Calculated properties

Ca-doped polar orthorhombic ZrO<sub>2</sub> (Pca2₁) with Ca on 3.12% of cation sites and charge-compensating vacancies on 1.56% of O sites, (111) film, 0% biaxial strain, Zr<sub>31</sub>CaO<sub>63</sub> SQS cell, homogeneous polarization switching via the tetragonal phase
functional: LDA
remark: the same calculation in r2SCAN+rVV10 missed its lab check; real films switch at far lower fields
forward-switching intrinsic E<sub>c</sub>, from the steepest gradient of the energy–polarization path: 7.2 MV/cm
intrinsic coercive field for backward switching, from the steepest slope of the energy path: 6.9 MV/cm

magnesium- and hafnium-codoped wurtzite AlN, with 16.7% and 16.7% of cation sites occupied, respectively, unstressed, one Al<sub>32</sub>Mg<sub>8</sub>Hf<sub>8</sub>N<sub>48</sub> SQS, uniform polarity inversion across the flat-layer hexagonal state
functional: LDA
remark: the same calculation in r2SCAN+rVV10 missed its lab check; real films switch at far lower fields
forward-switching intrinsic E<sub>c</sub>, from the steepest gradient of the energy–polarization path: 11.6 MV/cm
intrinsic coercive field for backward switching, from the steepest slope of the energy path: 11.3 MV/cm

Al-doped polar orthorhombic ZrO<sub>2</sub> (Pca2₁) with Al on 6.25% of cation sites and charge-compensating vacancies on 1.56% of O sites, film orientation (001), biaxial strain 0%, one Zr<sub>30</sub>Al<sub>2</sub>O<sub>63</sub> SQS, switching path: uniform, via Pbcm, oxygen through the cation planes
functional: r2SCAN+rVV10
remark: this method missed its lab check; real films switch at far lower fields
forward-switching intrinsic E<sub>c</sub>, from the steepest gradient of the energy–polarization path: 16.4 MV/cm
intrinsic coercive field for backward switching, from the steepest slope of the energy path: 12.4 MV/cm

Hf<sub>0.5</sub>Zr<sub>0.5</sub>O<sub>2</sub> (Pca2₁) doped with Ti at 3.12% of the cation sublattice, at zero stress, one Zr<sub>16</sub>Hf<sub>15</sub>TiO<sub>64</sub> SQS realization, spatially uniform switching, roles of polar and spacer layers exchanged
functional: r2SCAN
remark: the same calculation in r2SCAN+rVV10 missed its lab check; another path to the same state is lower; real films switch at far lower fields
forward-switching intrinsic E<sub>c</sub>, from the steepest gradient of the energy–polarization path: 12.7 MV/cm
intrinsic coercive field for backward switching, from the steepest slope of the energy path: 12.5 MV/cm

ZrO<sub>2</sub> (Pca2₁) doped with Ce at 6.25% of the cation sublattice, uniform switching with polar-spacer interchange, (111) film, ε<sub>biax</sub> = -1%, one quasirandom Zr<sub>30</sub>Ce<sub>2</sub>O<sub>64</sub> cell
functional: r2SCAN
remark: the same calculation in r2SCAN+rVV10 missed its lab check; real films switch at far lower fields
forward-switching intrinsic E<sub>c</sub>, from the steepest gradient of the energy–polarization path: 7.6 MV/cm
intrinsic coercive field for backward switching, from the steepest slope of the energy path: 7.6 MV/cm

Ge-doped wurtzite Al<sub>0.75</sub>Sc<sub>0.25</sub>N with Ge on 6.25% of cation sites and charge-compensating vacancies on 2.08% of cation sites, unstressed, one Al<sub>32</sub>Sc<sub>12</sub>Ge<sub>3</sub>N<sub>48</sub> SQS, uniform polarity inversion across the flat-layer hexagonal state
functional: PBEsol
remark: the same calculation in r2SCAN+rVV10 missed its lab check; real films switch at far lower fields
forward-switching intrinsic E<sub>c</sub>, from the steepest gradient of the energy–polarization path: 15.1 MV/cm
intrinsic coercive field for backward switching, from the steepest slope of the energy path: 15.3 MV/cm

Pca21-phase ZrO<sub>2</sub> with tin on 6.25% of its cation sites and charge-uncompensated vacancies on 3.12% of its O sites, zero stress, single Zr<sub>30</sub>Sn<sub>2</sub>O<sub>62</sub> SQS, homogeneous polarization switching via Pbcm, O ions crossing the cation planes
functional: PBEsol
remark: the same calculation in r2SCAN+rVV10 missed its lab check; real films switch at far lower fields
forward-switching intrinsic E<sub>c</sub>, from the steepest gradient of the energy–polarization path: 12.5 MV/cm
intrinsic coercive field for backward switching, from the steepest slope of the energy path: 12.6 MV/cm

wurtzite GaN with Gd on 16.7% of the cation sites, stress-free, one quasi-random Ga40Gd8N48 cell, uniform polarization reversal through the layered hexagonal structure
functional: LDA
remark: the same calculation in r2SCAN+rVV10 missed its lab check; real films switch at far lower fields
forward-switching intrinsic E<sub>c</sub>, from the steepest gradient of the energy–polarization path: 30.9 MV/cm
intrinsic coercive field for backward switching, from the steepest slope of the energy path: 30.6 MV/cm

wurtzite AlN with Ca on 8.33% of the cation sites and Si on 8.33% of the cation sites, (0001) film at +2% biaxial strain, one quasi-random Al40Ca4Si4N48 cell, uniform polarization reversal through the layered hexagonal structure
functional: LDA
remark: the same calculation in r2SCAN+rVV10 missed its lab check; real films switch at far lower fields
forward-switching intrinsic E<sub>c</sub>, from the steepest gradient of the energy–polarization path: 29.1 MV/cm
intrinsic coercive field for backward switching, from the steepest slope of the energy path: 29.3 MV/cm

Mg-doped polar orthorhombic HfO<sub>2</sub> (Pca2₁) with Mg on 3.12% of cation sites and charge-compensating vacancies on 1.56% of O sites, film orientation (111), biaxial strain +1%, one Hf<sub>31</sub>MgO<sub>63</sub> SQS, switching path: uniform, via Pbcm, oxygen through the cation planes
functional: PBEsol
remark: the same calculation in r2SCAN+rVV10 missed its lab check; real films switch at far lower fields
forward-switching intrinsic E<sub>c</sub>, from the steepest gradient of the energy–polarization path: 19.3 MV/cm
intrinsic coercive field for backward switching, from the steepest slope of the energy path: 17.9 MV/cm

Hf<sub>0.5</sub>Zr<sub>0.5</sub>O<sub>2</sub> (Pca2₁) doped with Ge at 6.25% of the cation sublattice, (001) film, -3% biaxial strain, Hf<sub>15</sub>Zr<sub>15</sub>Ge<sub>2</sub>O<sub>64</sub> SQS cell, homogeneous polarization switching via the tetragonal phase
functional: r2SCAN+rVV10
remark: this method missed its lab check; real films switch at far lower fields
forward-switching intrinsic E<sub>c</sub>, from the steepest gradient of the energy–polarization path: 14.7 MV/cm
intrinsic coercive field for backward switching, from the steepest slope of the energy path: 14.7 MV/cm

ZrO<sub>2</sub> (Pca2₁) doped with Ti at 6.25% of the cation sublattice, uniform switching with polar-spacer interchange, (001) film, ε<sub>biax</sub> = -2%, one quasirandom Zr<sub>30</sub>Ti<sub>2</sub>O<sub>64</sub> cell
functional: PBEsol
remark: the same calculation in r2SCAN+rVV10 missed its lab check; real films switch at far lower fields
forward-switching intrinsic E<sub>c</sub>, from the steepest gradient of the energy–polarization path: 11.7 MV/cm
intrinsic coercive field for backward switching, from the steepest slope of the energy path: 11.7 MV/cm

wurtzite-structure AlN with 25% of its cation sites occupied by Sc, (0001) film, -1% biaxial strain, Al<sub>36</sub>Sc<sub>12</sub>N<sub>48</sub> SQS cell, homogeneous polarization switching via the h-BN-like structure
functional: r2SCAN
remark: the same calculation in r2SCAN+rVV10 missed its lab check; real films switch at far lower fields
forward-switching intrinsic E<sub>c</sub>, from the steepest gradient of the energy–polarization path: 31.6 MV/cm
intrinsic coercive field for backward switching, from the steepest slope of the energy path: 31.1 MV/cm

Ba-doped polar orthorhombic ZrO<sub>2</sub> (Pca2₁) with Ba on 3.12% of cation sites and charge-compensating vacancies on 1.56% of O sites, uniform switching with polar-spacer interchange, (001) film, ε<sub>biax</sub> = +1%, one quasirandom Zr<sub>31</sub>BaO<sub>63</sub> cell
functional: r2SCAN
remark: the same calculation in r2SCAN+rVV10 missed its lab check; real films switch at far lower fields
forward-switching intrinsic E<sub>c</sub>, from the steepest gradient of the energy–polarization path: 14.2 MV/cm
intrinsic coercive field for backward switching, from the steepest slope of the energy path: 10.6 MV/cm

wurtzite-structure Al<sub>0.67</sub>Sc<sub>0.33</sub>N with 16.7% of its cation sites occupied by La, (0001) film, +3% biaxial strain, Al<sub>24</sub>Sc<sub>16</sub>La<sub>8</sub>N<sub>48</sub> SQS cell, homogeneous polarization switching via the h-BN-like structure
functional: PBEsol
remark: the same calculation in r2SCAN+rVV10 missed its lab check; real films switch at far lower fields
forward-switching intrinsic E<sub>c</sub>, from the steepest gradient of the energy–polarization path: 13.1 MV/cm
intrinsic coercive field for backward switching, from the steepest slope of the energy path: 13.2 MV/cm

polar orthorhombic HfO<sub>2</sub> (space group Pca2₁), (011)-oriented film under 0% epitaxial (biaxial) strain, coherent switching in which polar and spacer layers interchange
functional: r2SCAN+rVV10
remark: this method missed its lab check; real films switch at far lower fields
forward-switching intrinsic E<sub>c</sub>, from the steepest gradient of the energy–polarization path: 19.3 MV/cm
intrinsic coercive field for backward switching, from the steepest slope of the energy path: 19.4 MV/cm

polar o-Hf<sub>0.5</sub>Zr<sub>0.5</sub>O<sub>2</sub> co-doped on the cation sublattice with Gd (3.12%) and Ta (3.12%), zero stress, single Hf<sub>15</sub>Zr<sub>15</sub>GdTaO<sub>64</sub> SQS, homogeneous polarization switching via Pbcm, O ions crossing the cation planes
functional: LDA
remark: the same calculation in r2SCAN+rVV10 missed its lab check; real films switch at far lower fields
forward-switching intrinsic E<sub>c</sub>, from the steepest gradient of the energy–polarization path: 17.3 MV/cm
intrinsic coercive field for backward switching, from the steepest slope of the energy path: 18.0 MV/cm

cation–anion codoped Pca2₁ Hf<sub>0.5</sub>Zr<sub>0.5</sub>O<sub>2</sub> (Al on 12.5% of cation sites, F on 6.25% of anion sites), zero stress, single Hf<sub>14</sub>Zr<sub>14</sub>Al<sub>4</sub>O<sub>60</sub>F<sub>4</sub> SQS, homogeneous polarization switching via the tetragonal phase
functional: PBEsol
remark: the same calculation in r2SCAN+rVV10 missed its lab check; a more distorted form of the stress-free polar phase is lower; the tetragonal structure is distorted; real films switch at far lower fields
forward-switching intrinsic E<sub>c</sub>, from the steepest gradient of the energy–polarization path: 15.3 MV/cm
intrinsic coercive field for backward switching, from the steepest slope of the energy path: 17.2 MV/cm

polar o-ZrO<sub>2</sub> co-doped on the cation sublattice with Y (6.25%) and Nb (6.25%), zero stress, single Zr<sub>28</sub>Y<sub>2</sub>Nb<sub>2</sub>O<sub>64</sub> SQS, homogeneous polarization switching via the tetragonal phase
functional: r2SCAN
remark: the same calculation in r2SCAN+rVV10 missed its lab check; probably an upper bound; real films switch at far lower fields
forward-switching intrinsic E<sub>c</sub>, from the steepest gradient of the energy–polarization path: 8.3 MV/cm
intrinsic coercive field for backward switching, from the steepest slope of the energy path: 8.0 MV/cm

Ca-doped polar orthorhombic HfO<sub>2</sub> (Pca2₁) with Ca on 3.12% of cation sites and charge-compensating vacancies on 1.56% of O sites, (111) film, -2% biaxial strain, Hf<sub>31</sub>CaO<sub>63</sub> SQS cell, homogeneous polarization switching via the tetragonal phase
functional: PBEsol
remark: the same calculation in r2SCAN+rVV10 missed its lab check; the tetragonal structure is no minimum here, so the path may pass by others; real films switch at far lower fields
forward-switching intrinsic E<sub>c</sub>, from the steepest gradient of the energy–polarization path: 12.9 MV/cm
intrinsic coercive field for backward switching, from the steepest slope of the energy path: 9.6 MV/cm

wurtzite-structure AlN with 16.7% of its cation sites occupied by Lu, (0001) film, 0% biaxial strain, Al<sub>40</sub>Lu<sub>8</sub>N<sub>48</sub> SQS cell, homogeneous polarization switching via the h-BN-like structure
functional: PBEsol
remark: the same calculation in r2SCAN+rVV10 missed its lab check; real films switch at far lower fields
forward-switching intrinsic E<sub>c</sub>, from the steepest gradient of the energy–polarization path: 29.3 MV/cm
intrinsic coercive field for backward switching, from the steepest slope of the energy path: 29.3 MV/cm

Gd,Sc-codoped polar orthorhombic (Pca2_1) ZrO<sub>2</sub> with Gd on 3.12% and Sc on 3.12% of the cation sites and compensating vacancies on 1.56% of the O sites, zero stress, single Zr<sub>30</sub>GdScO<sub>63</sub> SQS, homogeneous polarization switching via Pbcm, O ions crossing the cation planes
functional: LDA
remark: the same calculation in r2SCAN+rVV10 missed its lab check; real films switch at far lower fields
forward-switching intrinsic E<sub>c</sub>, from the steepest gradient of the energy–polarization path: 15.6 MV/cm
intrinsic coercive field for backward switching, from the steepest slope of the energy path: 14.9 MV/cm

polar o-Hf<sub>0.5</sub>Zr<sub>0.5</sub>O<sub>2</sub> co-doped on the cation sublattice with Sc (3.12%) and Ta (3.12%), at zero stress, one Hf<sub>15</sub>Zr<sub>15</sub>ScTaO<sub>64</sub> SQS realization, spatially uniform switching, roles of polar and spacer layers exchanged
functional: r2SCAN
remark: the same calculation in r2SCAN+rVV10 missed its lab check; another path to the same state is lower; real films switch at far lower fields
forward-switching intrinsic E<sub>c</sub>, from the steepest gradient of the energy–polarization path: 12.5 MV/cm
intrinsic coercive field for backward switching, from the steepest slope of the energy path: 12.7 MV/cm

Y-doped polar orthorhombic HfO<sub>2</sub> (Pca2₁) with Y on 6.25% of cation sites and charge-compensating vacancies on 1.56% of O sites, zero stress, single Hf<sub>30</sub>Y<sub>2</sub>O<sub>63</sub> SQS, homogeneous polarization switching via the tetragonal phase
functional: r2SCAN
remark: the same calculation in r2SCAN+rVV10 missed its lab check; the tetragonal structure is distorted; real films switch at far lower fields
forward-switching intrinsic E<sub>c</sub>, from the steepest gradient of the energy–polarization path: 16.6 MV/cm
intrinsic coercive field for backward switching, from the steepest slope of the energy path: 12.5 MV/cm

polar o-ZrO<sub>2</sub> co-doped on the cation sublattice with Y (6.25%) and Nb (6.25%), (001) film, -2% biaxial strain, Zr<sub>28</sub>Y<sub>2</sub>Nb<sub>2</sub>O<sub>64</sub> SQS cell, homogeneous polarization switching via the tetragonal phase
functional: LDA
remark: the same calculation in r2SCAN+rVV10 missed its lab check; real films switch at far lower fields
forward-switching intrinsic E<sub>c</sub>, from the steepest gradient of the energy–polarization path: 8.9 MV/cm
intrinsic coercive field for backward switching, from the steepest slope of the energy path: 9.3 MV/cm

La-doped polar orthorhombic Hf<sub>0.5</sub>Zr<sub>0.5</sub>O<sub>2</sub> (Pca2₁) with La on 6.25% of cation sites and charge-compensating vacancies on 1.56% of O sites, film orientation (111), biaxial strain -1%, one Hf<sub>15</sub>Zr<sub>15</sub>La<sub>2</sub>O<sub>63</sub> SQS, switching path: uniform, via Pbcm, oxygen through the cation planes
functional: r2SCAN+rVV10
remark: this method missed its lab check; real films switch at far lower fields
forward-switching intrinsic E<sub>c</sub>, from the steepest gradient of the energy–polarization path: 15.8 MV/cm
intrinsic coercive field for backward switching, from the steepest slope of the energy path: 15.2 MV/cm

wurtzite-structure AlN with 33.3% of its cation sites occupied by Ga, unstressed, one Al<sub>32</sub>Ga<sub>16</sub>N<sub>48</sub> SQS, uniform polarity inversion across the flat-layer hexagonal state
functional: PBEsol
remark: the same calculation in r2SCAN+rVV10 missed its lab check; real films switch at far lower fields
forward-switching intrinsic E<sub>c</sub>, from the steepest gradient of the energy–polarization path: 36.0 MV/cm
intrinsic coercive field for backward switching, from the steepest slope of the energy path: 36.4 MV/cm

wurtzite-structure AlN with 16.7% of its cation sites occupied by Nd, unstressed, one Al<sub>40</sub>Nd<sub>8</sub>N<sub>48</sub> SQS, uniform polarity inversion across the flat-layer hexagonal state
functional: r2SCAN+rVV10
remark: this method missed its lab check; real films switch at far lower fields
forward-switching intrinsic E<sub>c</sub>, from the steepest gradient of the energy–polarization path: 36.9 MV/cm
intrinsic coercive field for backward switching, from the steepest slope of the energy path: 33.2 MV/cm

Gd-doped polar orthorhombic Hf<sub>0.5</sub>Zr<sub>0.5</sub>O<sub>2</sub> (Pca2₁) with Gd on 6.25% of cation sites and charge-compensating vacancies on 1.56% of O sites, film orientation (111), biaxial strain -1%, one Hf<sub>15</sub>Zr<sub>15</sub>Gd<sub>2</sub>O<sub>63</sub> SQS, switching path: uniform, via Pbcm, oxygen through the cation planes
functional: r2SCAN
remark: the same calculation in r2SCAN+rVV10 missed its lab check; real films switch at far lower fields
forward-switching intrinsic E<sub>c</sub>, from the steepest gradient of the energy–polarization path: 17.2 MV/cm
intrinsic coercive field for backward switching, from the steepest slope of the energy path: 16.3 MV/cm

Hf-doped wurtzite Al<sub>0.67</sub>Sc<sub>0.33</sub>N with Hf on 6.25% of cation sites and charge-compensating vacancies on 2.08% of cation sites, unstressed, one Al<sub>28</sub>Sc<sub>16</sub>Hf<sub>3</sub>N<sub>48</sub> SQS, uniform polarity inversion across the flat-layer hexagonal state
functional: LDA
remark: the same calculation in r2SCAN+rVV10 missed its lab check; real films switch at far lower fields
forward-switching intrinsic E<sub>c</sub>, from the steepest gradient of the energy–polarization path: 6.1 MV/cm
intrinsic coercive field for backward switching, from the steepest slope of the energy path: 3.2 MV/cm

polar orthorhombic ZrO<sub>2</sub> (space group Pca2₁), -3% biaxially strained (111) film, homogeneous polarization reversal along the T-phase path
functional: LDA
remark: the same calculation in r2SCAN+rVV10 missed its lab check; the tetragonal structure is distorted; real films switch at far lower fields
forward-switching intrinsic E<sub>c</sub>, from the steepest gradient of the energy–polarization path: 11.5 MV/cm
intrinsic coercive field for backward switching, from the steepest slope of the energy path: 11.5 MV/cm

Gd,Sc-codoped polar orthorhombic (Pca2_1) Hf<sub>0.5</sub>Zr<sub>0.5</sub>O<sub>2</sub> with Gd on 6.25% and Sc on 6.25% of the cation sites and compensating vacancies on 3.12% of the O sites, zero stress, single Hf<sub>14</sub>Zr<sub>14</sub>Gd<sub>2</sub>Sc<sub>2</sub>O<sub>62</sub> SQS, homogeneous polarization switching via Pbcm, O ions crossing the cation planes
functional: r2SCAN+rVV10
remark: this method missed its lab check; the polar phase is strongly distorted; real films switch at far lower fields
forward-switching intrinsic E<sub>c</sub>, from the steepest gradient of the energy–polarization path: 19.1 MV/cm
intrinsic coercive field for backward switching, from the steepest slope of the energy path: 23.1 MV/cm